First-principles data

At the r2SCAN+rVV10 level, the reaction Si-O + NH3 → Si-NH2 + H-O of one molecule with one Si-O bond in densified amorphous SiO2 (at one 1.63 Å bond picked for a low product, with the attacked Si bonded to 4 O, and the leaving O to 2 Si at an angle of 138° to the bond) (remark: barely checked against measurements; the glass is a bond-switching model; other bonds change too; probably about 0.2 eV too low, to judge by coupled cluster on molecules; includes the molecule's move from another atom, where it may react more easily) shows a ΔE‡ relative to the molecule's lowest minimum beside the bond of 0.83 eV.